First-principles data

Sn3Ge4C in P3m1, trigonal, ε_biax = -0.75% in the (10-10) plane
functional: DFT-PBE
E_strain: 1.290 meV/atom
mean in-plane stress (negative in compression): -0.982 GPa

Fe2Co7Ni in P3m1
functional: SevenNet-l3i5 (machine-learned potential)
B0: 353 GPa

TiTaAl2 in I4/mmm, tetragonal
functional: DFT-PBE
a: 3.998 angstrom
length of lattice vector c: 8.213 angstrom
density ρ: 7.155 g/cm^3
mean NN distance: 2.827 angstrom

Hf2TiNb2N5 in Immm, orthorhombic
functional: DFT-PBEsol
enthalpy of formation: -1.67 eV/atom

Ba2SeS in P4/mmm, +2.4% biaxial strain in the (001) plane
functional: PW91
theoretical lowest direct bandgap: 2.042 eV

In2PAs in P-4m2
functional: DFT (LDA)
mean atomic volume: 25.9 A^3/atom

TaTiRe2 in P2/m, -1% biaxial strain in the (001) plane
functional: PET-OMAD-S (machine-learned potential)
E_strain: 3.073 meV/atom
mean in-plane stress (negative in compression): -3.244 GPa

YScIn2N4 in Pmm2, orthorhombic, +0.8% [100] uniaxial strain
functional: PET-OMat-S (machine-learned potential)
E_strain: 0.735 meV/atom
uniaxial stress (+ tensile, − compressive): 2.211 GPa

PbTiS3 in Pm-3m, cubic
functional: DFT-PBEsol
mean atomic volume: 20.8 A^3/atom

Heusler TiCo2Sn in Fm-3m, cubic
functional: DFT-r2SCAN
Debye characteristic temperature from elastic data: 452.2 K

Hf2Rh3Pt3B2 in P4mm, tetragonal
functional: DFT-r2SCAN
N(E) within ~0.2 eV of EF: 0.317 states/eV per atom

In4Al4As7Sb in Pm, monoclinic, ε_biax = -1% in the (001) plane
functional: DFT-PBE
mean atomic volume: 26.9 A^3/atom